First-principles data

Task: estimate the harmonic phonons in HSE06 (with PBEsol+U's Born charges) result for tetragonal VMo$_2$O$_6$ [P4$_2$/mnm, no. 136].
Answer: 1D u$_{rms}$ (O, 298 K, HSE06) 0.071 Å and phonon band centre ω$_{av}$ of O at the HSE06 level 456 cm⁻¹

Task: estimate the harmonic phonons in HSE06 (as a correction to r²SCAN's) result for triclinic Ca$_2$V$_2$O$_7$ [P-1, no. 2].
Answer: 1D u$_{rms}$ (O, 298 K, HSE06) 0.100 Å and phonon band centre ω$_{av}$ of O at the HSE06 level 438 cm⁻¹

Q: What does harmonic phonons in HSE06 (as a correction to r²SCAN's) give for monoclinic Lu$_2$Mo$_4$O$_{15}$ [P2$_1$/c, no. 14]?
A: The 1D u$_{rms}$ (O, 298 K, HSE06) is 0.122 Å and the phonon band centre ω$_{av}$ of O at the HSE06 level is 445 cm⁻¹.

Q: What does harmonic phonons in HSE06 (as a correction to r²SCAN's) give for orthorhombic LaInO3 [Pnma]?
A: The 1D u$_{rms}$ (O, 298 K, HSE06) is 0.09 Å and the phonon band centre ω$_{av}$ of O at the HSE06 level is 373 cm⁻¹.

Q: What does harmonic phonons in HSE06 (with PBEsol+U's Born charges) give for monoclinic LuMoO$_4$ [C2/c, no. 15]?
A: The 1D u$_{rms}$ (O, 298 K, HSE06) is 0.077 Å and the phonon band centre ω$_{av}$ of O at the HSE06 level is 451 cm⁻¹.

Task: estimate the harmonic phonons in HSE06 (as a correction to r²SCAN's) result for cubic Mg$_2$GeO$_4$ [Fd-3m, no. 227].
Answer: 1D u$_{rms}$ (O, 298 K, HSE06) 0.065 Å and phonon band centre ω$_{av}$ of O at the HSE06 level 494 cm⁻¹

Q: What does harmonic phonons in HSE06 (as a correction to r²SCAN's, with PBEsol+U's Born charges) give for rhombohedral MgNi$_4$O$_8$ [R-3m, no. 166]?
A: The 1D u$_{rms}$ (O, 298 K, HSE06) is 0.068 Å and the phonon band centre ω$_{av}$ of O at the HSE06 level is 523 cm⁻¹.

Task: estimate the harmonic phonons in HSE06 (as a correction to r²SCAN's) result for orthorhombic GaVO$_4$ [Cmcm, no. 63].
Answer: 1D u$_{rms}$ (O, 298 K, HSE06) 0.08 Å and phonon band centre ω$_{av}$ of O at the HSE06 level 471 cm⁻¹

Q: What does harmonic phonons in HSE06 (as a correction to r²SCAN's) give for rhombohedral MgPtO$_3$ [R3c, no. 161]?
A: The 1D u$_{rms}$ (O, 298 K, HSE06) is 0.064 Å and the phonon band centre ω$_{av}$ of O at the HSE06 level is 515 cm⁻¹.

Task: estimate the harmonic phonons in HSE06 (as a correction to r²SCAN's) result for β-MgMoO$_4$ [C2/m, no. 12].
Answer: 1D u$_{rms}$ (O, 298 K, HSE06) 0.112 Å and phonon band centre ω$_{av}$ of O at the HSE06 level 454 cm⁻¹

Task: estimate the harmonic phonons in HSE06 (as a correction to r²SCAN's) result for monoclinic NaGaGe$_2$O$_6$ [C2/c, no. 15].
Answer: 1D u$_{rms}$ (O, 298 K, HSE06) 0.091 Å and phonon band centre ω$_{av}$ of O at the HSE06 level 483 cm⁻¹

Task: estimate the harmonic phonons in HSE06 (as a correction to r²SCAN's, with PBEsol+U's Born charges) result for monoclinic NiWO$_4$ [P2/c, no. 13].
Answer: 1D u$_{rms}$ (O, 298 K, HSE06) 0.073 Å and phonon band centre ω$_{av}$ of O at the HSE06 level 491 cm⁻¹